Calculated properties

Σ3 (55-7)/(-1-13) [1-10] asymmetric tilt grain boundary in gold, fcc phase by r²SCAN (remark: a lower structure may exist; may depend on the cell's size) → shortest Au-Au distance 2.80 Å